DFT results

With GGA-PBEsol, we obtain for a two-dimensional (2D) nanosheet of WSSe (uniaxially strained by -0.75% along a shortest lattice vector) (remark: doubtful) an ionization energy of 5.10 eV.

Calculations on a sheet of In2SeS (+1% uniaxial strain in its plane, at right angles to a shortest lattice vector) with GGA-PBEsol yield an ionization energy of 6.15 eV.

Calculations on a sheet of BaSnO2 (on the lattice of PbSnO2) with r2SCAN+rVV10 (remark: doubtful) yield an ionization energy of 4.80 eV.

Calculations on a two-dimensional (2D) nanosheet of Sb2SSeI2 (biaxial strain ε∥ = -3%) with HSE06@PBE (remark: doubtful: the step to a band edge, which was taken from another method's bands, may not hold here) yield an ionization energy of 6.44 eV.